Task: estimate the PBEsol result for a bismuth substitutional on tellurium (Bi_Te) in rhombohedral SnPbSTe (R3m) (1 in every 7 substituted) (remark: doubtful: it includes the strain energy of another functional's geometry).
Answer: substitution energy 1.36 eV

Q: What does rSCAN give for In substituting for Pb in PbCdS2 (R-3m) (1 in 7) (remark: doubtful: it includes the strain energy of another functional's geometry)?
A: The substitution energy is 0.54 eV.

Q: What does PBEsol give for an iron substitutional on ruthenium (Fe_Ru) in marcasite-type ruthenium diantimonide (Pnnm) (1 in every 8 substituted)?
A: The substitution energy is 0.58 eV.

Task: estimate the LDA result for a sulfur substitutional on selenium (S_Se) (next to 3 Sb) in a sheet of Bi2Sb4Se6Te3 (1 in every 12 substituted) (remark: doubtful: it includes the strain energy of another functional's geometry).
Answer: substitution energy -0.04 eV

Q: What does PBE give for In substituting for Al (site 3 of 5) in NiCuAl5 (R3m) (1 in 20) (remark: doubtful: it includes the strain energy of another functional's geometry)?
A: The substitution energy is 0.97 eV.

Q: What does rVV10 give for Ti substituting for Sb (site 2 of 3) in GeBiSb3Se7 (P3m1) (1 in 12)?
A: The substitution energy is -1.54 eV.

Task: estimate the r2SCAN result for an antimony substitutional on tellurium (Sb_Te) (site 4 of 5) in monoclinic ordered W0.5Mo0.5Te1.25S0.25Se0.5 (Cm) (1 in every 10 substituted) (remark: doubtful: it includes the strain energy of another functional's geometry).
Answer: substitution energy 1.26 eV

Q: What does LDA give for a mercury substitutional on gallium (Hg_Ga) in monoclinic GaNaK2As2 (C2/c) (1 in every 4 substituted) (remark: doubtful: it includes the strain energy of another functional's geometry)?
A: The substitution energy is 1.21 eV.